First-principles data

Crystal & System & Theory & Remark & Result \\
\hline
H interstitial near the amorphous HfO$_{2}$/amorphous InGaZn$_{4}$O$_{7}$ interface & d = 5.8 Å from interface 2 into a-HfO$_{2}$, bonding: 1 O (q = +1), 2 Hf (q = -1) & HISS & one site in one model; a metastable level in HSE06; the same calculation in HSE06 missed its lab check & thermodynamic charge-state transition energy (0/-1) measured from the valence band top of amorphous InGaZn$_{4}$O$_{7}$ 2.66 eV \\
an O vacancy with added 2 H near the interface of amorphous Al2O3 on amorphous InGaZn4O7 & 6.4 Å into the amorphous InGaZn4O7 from interface 1 & r2SCAN & one site in one model; one charge is only metastable; the glass itself may hold the carrier; the passivant doesn't stay bonded at the defect; a nearby site is lower; a lower state of another sort isn't counted; includes a wider rearrangement of the stack; the same calculation in HSE06 missed its lab check & thermodynamic charge-state transition energy (+2/0) measured from the valence band top of amorphous InGaZn$_{4}$O$_{7}$ 1.86 eV \\